Computed values

Task: estimate the r2SCAN+rVV10 result for Sn5Se5S (space group C2/m).
Answer: first-neighbor distance r(Sn–Se) 2.80 Å and first-neighbor distance r(Sn–S) 2.85 Å

Q: What does r2SCAN+rVV10 give for LaO (space group Fddd)?
A: The first-neighbor distance r(La–O) is 2.38 Å.

Q: What does DFT-r2SCAN give for Y₁₂Ge₅S₂₈ (space group P1)?
A: The first-neighbor distance r(Ge–S) is 2.18 Å and the first-neighbor distance r(Y–S) is 2.66 Å.

Task: estimate the r2SCAN+rVV10 result for barium gallium antimonide (BaGaSb₃) (space group Cc).
Answer: first-neighbor distance r(Ga–Sb) 2.63 Å and first-neighbor distance r(Ba–Sb) 3.40 Å

Q: What does r2SCAN+rVV10 give for C₁₄H₁₃N₃O₄S₂ (space group P-1)?
A: The first-neighbor distance r(H–O) is 1.00 Å, the first-neighbor distance r(H–N) is 1.02 Å, the first-neighbor distance r(C–H) is 1.08 Å, the first-neighbor distance r(C–O) is 1.26 Å, the first-neighbor distance r(C–N) is 1.30 Å and the nearest-neighbour C–C distance is 1.36 Å.

Q: What does DFT-r2SCAN give for the Sr-Pd-Ag compound SrPd₄Ag (space group F-43m)?
A: The nearest-neighbour Pd–Pd distance is 2.68 Å, the first-neighbor distance r(Pd–Ag) is 3.16 Å and the first-neighbor distance r(Sr–Pd) is 3.16 Å.

Task: estimate the DFT-r2SCAN result for the Mg-Pd-Zn compound MgPd₉Zn₂ (space group P4/mmm).
Answer: nearest-neighbour Pd–Pd distance 2.73 Å, first-neighbor distance r(Pd–Zn) 2.73 Å and first-neighbor distance r(Mg–Pd) 2.75 Å

Q: What does DFT-r2SCAN give for the Zr-Fe-In compound ZrFeIn₅ (space group P4/mmm)?
A: The first-neighbor distance r(Fe–In) is 2.70 Å, the nearest-neighbour In–In distance is 2.99 Å and the first-neighbor distance r(Zr–In) is 3.16 Å.

Task: estimate the DFT-r2SCAN result for Ti4GaCN2 (space group P63/mmc).
Answer: first-neighbor distance r(Ti–N) 2.07 Å, first-neighbor distance r(Ti–C) 2.13 Å and first-neighbor distance r(Ti–Ga) 2.77 Å

Task: estimate the r2SCAN+rVV10 result for C₆H₁₈FeHgN₄S₅Sb₂ (space group P-1).
Answer: first-neighbor distance r(Hg–S) 2.48 Å

Q: What does DFT-r2SCAN give for tin(II) sulfate (SnSO₄) (space group P2₁/c)?
A: The first-neighbor distance r(S–O) is 1.46 Å and the first-neighbor distance r(Sn–O) is 2.18 Å.

Q: What does DFT-r2SCAN give for Co2NiIr (space group I-4m2)?
A: The nearest-neighbour Co–Co distance is 2.55 Å, the first-neighbor distance r(Co–Ir) is 2.55 Å and the first-neighbor distance r(Co–Ni) is 2.55 Å.

Task: estimate the DFT-r2SCAN result for the Y-Rh-In compound Y₆Rh₂In (space group Immm).
Answer: nearest-neighbour Rh–Rh distance 2.66 Å, first-neighbor distance r(Y–Rh) 2.73 Å and first-neighbor distance r(Y–In) 3.13 Å

Q: What does DFT-r2SCAN give for the Ba-Pt-Sn compound BaPtSn₂ (space group Cmcm)?
A: The first-neighbor distance r(Pt–Sn) is 2.77 Å and the first-neighbor distance r(Ba–Sn) is 3.51 Å.

Q: What does r2SCAN+rVV10 give for Rb2MgBr4 (space group P21/m)?
A: The first-neighbor distance r(Mg–Br) is 2.46 Å and the first-neighbor distance r(Rb–Br) is 3.38 Å.

Task: estimate the DFT-r2SCAN result for calcium gold indium nitride (Ca₄AuInN₂) (space group Amm2).
Answer: first-neighbor distance r(Ca–N) 2.37 Å and first-neighbor distance r(Au–In) 2.77 Å